Calculations on monoclinic NbPt2Pd6 in No. 12 with PET-OMAD-S (machine-learned potential) (remark: without LO-TO splitting) yield a highest optical phonon frequency at Γ of 207 1/cm.
With r2SCAN meta-GGA, we obtain for the (110) surface of Nb8V2Mo in C2/m (8.7 Å film) a mean nearest-neighbour (NN) spacing of 2.641 angstrom, a z_max − z_min of the slab's atomic positions of 7.790 angstrom and a smallest interatomic separation of 2.540 angstrom.
With DFT (PBEsol), we obtain for rhombohedral Pt2AuSn4 in No. 166 a min. optical phonon freq. at Γ (imag. as negative) of 42.15 1/cm.
Calculations on tetragonal Ag3Cu in No. 129 with DFT (PBEsol) (remark: without LO-TO splitting) yield a highest optical phonon frequency at Γ of 219 1/cm.
Calculations on the (100) face of orthorhombic IrAlO4 in No. 65 (6.2 Å thin film) with HSE06 hybrid DFT yield a work function φ of 7.87 eV.
Calculations on the (10-10) face of rhombohedral Y2NO in No. 166 (9.8 Å thin film) with HSE06 hybrid DFT (remark: doubtful: it includes the strain energy of another functional's geometry) yield a γ_surf of 1.73 J m⁻².
Calculations on a neutral Y vacancy (9-fold site) in Y5InAl2 in Fmmm (32-atom cell) with DFT (PBEsol) yield a density of states N(E) averaged over approximately E_F ± 0.4 eV of 1.103 states/eV per atom.
Calculations on the (010) face of orthorhombic ZrTaC2 in No. 59 (4.6 Å thin film) with r2SCAN meta-GGA yield a mean nearest-neighbour (NN) spacing of 2.181 angstrom, a z_max − z_min of the slab's atomic positions of 2.318 angstrom and a smallest interatomic separation of 2.102 angstrom.
With DFT-LDA, we obtain for an As_Ti center in tetragonal perovskite lead titanate (1-in-8 replacement) a net magnetic moment of the simulation cell (spin only) of 1 μ_B and a largest on-site spin moment of 0.238 μ_B.
Calculations on tetragonal Zn5SSe2Te2 in No. 119 with Stillinger-Weber (force field) yield an atomic volume of 24.5 A^3/atom.
With HSE06 hybrid DFT, we obtain for an In_Ru center in FeSi-type RuGe (1-in-16 replacement) a theoretical electronic gap between occupied and empty levels of 0.000 eV.
With DFT (PBEsol), we obtain for the (100) face of tetragonal Li3UO4 in No. 139 (4.4 Å thin film) a largest on-site spin moment of 0.786 μ_B.
With HSE06 hybrid DFT, we obtain for orthorhombic NdPt in No. 63 a magnetization M of 1.60 Bohr magnetons per atom.
With r2SCAN+rVV10, we obtain for the (10-11) face of hexagonal HfCo6Si6 in No. 191 (11.0 Å thin film) a density of states N(E) averaged over approximately E_F ± 0.2 eV of 0.529 states/eV per atom.
With r2SCAN meta-GGA, we obtain for a Ru_Ga center in hexagonal InGaO3 (1-in-6 replacement) a net magnetic moment of the simulation cell (spin only) of 3.062 μ_B.
Calculations on rhombohedral Rb4SSe in No. 166 with PET-MAD-S 1.6 (machine-learned potential) yield an atomic volume of 41.0 A^3/atom.
Calculations on a Xe_i (q = 0) center in orthorhombic Rb3TaS2Se2 in No. 42 (simulation box of 32 atoms) with DD-r2SCANH yield a theoretical largest spacing between adjacent energy levels near the Fermi level of 4.380 eV and a theoretical electronic gap between occupied and empty levels of 4.380 eV.
With r2SCAN meta-GGA, we obtain for a Ti_Zr center (next to 3 C and 3 N) in monoclinic Hf5Zr2C3N4 in No. 8 (1-in-6 replacement) a density of states N(E) averaged over approximately E_F ± 0.4 eV of 0.239 states/eV per atom.
Calculations on a P_S center (site 5 of 7) in monoclinic TaW3S7Se in No. 6 (1-in-28 replacement) with PET-OMat-S (machine-learned potential) (remark: doubtful: it includes the strain energy of another functional's geometry) yield a ΔE_sub of 1.80 eV.
Calculations on tetragonal LaYO2Te in No. 107 with DFT (PBEsol) yield an elastic-constant Debye temperature T_D of 290.1 K.
Calculations on the (100) surface of LaIr2GaGe in P4/nmm (6.3 Å film) with PET-OMat-S (machine-learned potential) yield a γ_surf of 1.26 J m⁻².
Calculations on the (110) face of orthorhombic Ca4AuSnN2 in No. 38 (4.3 Å thin film) with DFT-LDA yield a theoretical VBM–CBM gap of 0.00 eV.
Calculations on orthorhombic BaCaCdPAs in No. 36 with HSE06 hybrid DFT (remark: doubtful: it includes the strain energy of another functional's geometry) yield a ΔE_f of -1.08 eV per atom.
Calculations on a Vac_As (q = 0) center (next to 3 Pd and 6 Y) in trigonal YPdAs in No. 157 (simulation box of 27 atoms) with DFT-LDA yield a theoretical electronic gap between occupied and empty levels of 0.000 eV.
Calculations on tetragonal U2N2Te in No. 139 with DFT (PBEsol) yield a magnetization M of 0.80 Bohr magnetons per atom.
Calculations on the (110) face of orthorhombic GaAlSb2 in No. 29 (10.6 Å thin film) with rev-vdW-DF2 yield a conduction band minimum below the vacuum level of 4.29 eV.
With PBEsol+DMFT, we obtain for a Mn_La (q = 0) center in tetragonal LaMnGe in No. 129 (simulation box of 24 atoms) a largest long-lived d-shell local moment in the paramagnetic state of 3.521 μ_B and a largest instantaneous d-electron local moment of 3.688 μ_B.
Calculations on a Vac_Br (q = 0) center in tetragonal Rb2MgCl2Br2 in No. 139 (relative to the pure elements, supercell of 35 atoms) with HSE06 hybrid DFT (remark: doubtful: it includes the strain energy of another functional's geometry) yield a formation enthalpy of 4.20 eV.
Calculations on the (10-10) face of trigonal Co2AuCuSn4 in No. 164 (3.5 Å thin film) with HSE06 hybrid DFT yield a work function φ of 4.57 eV.
Calculations on a S_Te center (next to 3 Sb) in trigonal BiSb2Te3 in No. 164 (1-in-24 replacement) with r2SCAN+D3(BJ) yield a length of lattice vector a of 4.326 angstrom, a unit-cell edge length c of 24.35 angstrom, an average distance from the dopant site to its 3 nearest neighbors of 2.708 angstrom and an atomic volume change ΔΩ/Ω_0 of -0.782 %.
Calculations on a neutral O vacancy (site 2 of 8) in SrUSe2O8 in P-1 (24-atom cell) with DSH (remark: doubtful) yield a theoretical largest spacing between adjacent energy levels near the Fermi level of 3.675 eV.
With DFT (PBEsol), we obtain for the (10-10) face of hexagonal Y3PdZn3Si2 in No. 189 (11.7 Å thin film) a γ_surf of 1.57 J m⁻².